Calculated properties

| Compound | Symmetry | Method | Remark | Enthalpy of mixing ΔH_mix from the P6/mmm end members FeSn and RuSn [meV atom⁻¹] |
|---|---|---|---|---|
| FeRu5Sn6 | C2/m | r2SCAN | doubtful: it includes the strain energy of another functional's geometry | -65.29 |